We ran GW (G0W0 from PBE) on wurtzite magnesium telluride (biaxial ε∥ = +1%, (0001) plane) and found that its calculated lowest direct bandgap is 3.491 eV. In experiments on unstrained MgTe (β, wurtzite, P63mc), the band gap is 3.49 eV (direct).